DFT results

LiTeF$_{6}$ [No. 225], with the lattice vectors of AgTeF$_{6}$ by r2SCAN-L => density of states within about 0.2 eV of the Fermi level 0.541 states/eV per atom
Co$_{2}$Si [No. 225] by GGA-PBEsol => density of states within about 0.2 eV of the Fermi level 1.442 states/eV per atom, mean Fermi velocity 2.985 10⁵ m/s, spin polarisation near the Fermi level -36.31 %, largest spin moment on one atom 0.264 μB